Computed values

Calculations on a 2D form of GaInSSe2 (parallel bilayer, Se-on-In stacking) with rev-vdW-DF2 (remark: doubtful: the k-mesh, or the interpolation on it, may be too coarse) yield a work function Φ of 4.4 eV.
Calculations on Rh3GdC in Pm-3m with DFT-PBEsol yield an E_form of -0.5 eV atom⁻¹.
Calculations on Ir2TeSeF2 in P3m1 ((1,1) superlattice) with PET-MAD-S 1.6+D3(BJ) (machine-learned potential) yield an incompressibility of 56 GPa.
Calculations on GaAlAg2O4 in R-3m ((2,2) superlattice) with DFT (LDA) (remark: doubtful: it includes the strain energy of another functional's geometry) yield an E_form of -2.0 eV atom⁻¹.
With DFT-PBEsol, we obtain for MoReVNbB4 in Cm ((1,1) superlattice) a volume of 10 Å^3/atom.
With MS2, we obtain for BaSiGe in P2/m ((1,1) superlattice) a R(589 nm) of 45.02 %, a refractive index at a wavelength of 589 nm of 3.878, a k (589 nm) of 2.102, a refractive index at a wavelength of 193 nm of 0.782 and a k (193 nm) of 2.159.
With HISS, we obtain for In3OsHf2 in P63/mmc a calculated bandgap of 0.0 eV.
With DFT-HSE06, we obtain for Sn2Co4CuMn in P4/mmm ((1,1) superlattice) (remark: doubtful: it relaxed to a cell whose proportions differ from the given one's by over 8%) an E_form of 0.0 eV atom⁻¹.
With HLE17, we obtain for Sc2Fe6N in P4/mmm a total magnetic moment per atom of 1.3 μ_B/atom.
With EAM (force field), we obtain for Al2PdNiMg4 in P-6m2 ((3,3) superlattice) a volume of 20 Å^3/atom.
With DFT-PBEsol, we obtain for Hf2Zr2CuZnGa2 in R3m (4 + 4 superlattice) an E_form of -0.3 eV atom⁻¹.
Calculations on TiTa in P-3m1 ((4,4) superlattice) with revTPSS yield a calculated bandgap of 0.0 eV.